| Crystal | Space group | System | experiment | Method | Remark | Result |
|---|---|---|---|---|---|---|
| cubic La2O7Sn2 | Fd-3m, #227 | v_{O}× (next to 4 La), 44-atom cell | - | GGA-PBEsol | doubtful | M_tot per cell 0.111 μB; maximum site-projected spin moment 0.010 μB |
| ScZnAlO4 | R3m | - | - | GGA-PBE | doubtful | hole effective mass (harmonic mean over directions) 1.931 m_e |
| AlBN2 | R3m | (11-20) surface, 5.7 Å film | - | rev-vdW-DF2 | - | EA 3.03 eV |
| C2La | - | (001) film, about 13 Å thick | - | GGA-PBE | - | workfunction 3.95 eV |
| orthorhombic Cr3LiO8 | Pnnm, #58 | O_{i}×, 48-atom cell, from the pure elements | - | r2SCAN+rVV10 | not the ground state; doubtful: it includes the strain energy of another functional's geometry | defect formation enthalpy ΔH_f 1.48 eV |
| fluorite-type LuH2 | Fm-3m | neutral H vacancy, 24-atom cell, H-rich | - | GGA-PBEsol | - | defect formation enthalpy ΔH_f 1.46 eV |
| HfSn2GeO8 | Immm | - | - | GGA-PBEsol | - | cell parameter a 6.279 Å; b lattice parameter 6.636 Å; cell parameter along the c axis 6.685 Å; mass per unit volume 7.350 g/cm^3; avg. NN distance r_NN 1.977 Å; average distance between Sn and its 6 nearest neighbours 2.062 Å |
| 9R-SZn(11-20) | R3m, #160 | 7.5 Å film | bulk SZn (phase not stated): band gap 3.7 eV (298 K) | HSE | - | calculated VBM–CBM gap 4.02 eV |